* orthorhombic Hf-Ti-In compound HfTi5In6 (space group Immm), (001)-oriented surface, 12.6-Å-thick slab: SevenNet-l3i5 (machine-learned potential) surface formation energy 1.1 J/m²
* trigonal vanadium hafnium niobium carbide (VHfNbC3) (space group P3m1), (11-20)-oriented surface, 6.2-Å-thick slab: r²SCAN+rVV10+SOC (remark: doubtful: it includes the strain energy of another functional's geometry) surface formation energy 3.6 J/m²
* orthorhombic scandium copper selenide (Sc2CuSe) (space group Cmcm), (001)-oriented surface, 11.6-Å-thick slab: HISS (remark: doubtful: it includes the strain energy of another functional's geometry) surface formation energy 1.2 J/m²
* Ru2AlSi (space group P4/mmm), (110) surface, 4.1 Å film: MS-B86bl (remark: doubtful: it includes the strain energy of another functional's geometry) surface formation energy 2.5 J/m²
* Au5Ag6Sn (space group Immm), (001) surface, 6.1 Å film: DFT-r2SCAN surface formation energy 1.1 J/m²
* monoclinic Mo-Ag compound Mo5Ag (space group C2/m), (100)-oriented surface, 7.7-Å-thick slab: DFT-PBEsol surface formation energy 2.8 J/m²
* AuCu2 (space group I41/amd), (001) surface, 17.2 Å film: HISS (remark: doubtful: it includes the strain energy of another functional's geometry) surface formation energy 1.2 J/m²
* trigonal Ru-Cu-Al compound Ru3CuAl2 (space group P-3m1), (10-10)-oriented surface, 7.3-Å-thick slab: DFT-r2SCAN surface formation energy 2.3 J/m²
* orthorhombic Ag2SeO4 (space group Fddd), (001)-oriented surface, 12.5-Å-thick slab: BLYP+D3(BJ) (remark: doubtful: it includes the strain energy of another functional's geometry) surface formation energy 0.7 J/m²
* tetragonal zirconium cobalt germanide (ZrCo4Ge6) (space group I-42m), (001)-oriented surface, 12.8-Å-thick slab: r²SCAN+rVV10 surface formation energy 1.5 J/m²
* tetragonal Ir-Rh compound Ir2Rh (space group P4/mmm), (101)-oriented surface, 10.5-Å-thick slab: DFT-HSE06 (remark: doubtful: it includes the strain energy of another functional's geometry) surface formation energy 2.9 J/m²
* tetragonal scandium iron carbide (ScFeC2) (space group P4/nmm), (100)-oriented surface, 8.3-Å-thick slab: DFT-PBEsol surface formation energy 2.4 J/m²